Calculated properties

AgSe (space group Pa3̄), (100) surface; r2SCAN meta-GGA; surface energy per unit area 0.33 J m⁻²
BiLiSe₂ (space group P4₁2₁2), (201) surface; r2SCAN meta-GGA; surface energy per unit area 0.25 J m⁻²
V₂H (space group P4₂/mnm), (101) surface; r2SCAN meta-GGA; surface energy per unit area 2.02 J m⁻²
Hf2N (space group P42/mnm), (210) surface; r2SCAN meta-GGA; surface energy per unit area 2.18 J m⁻²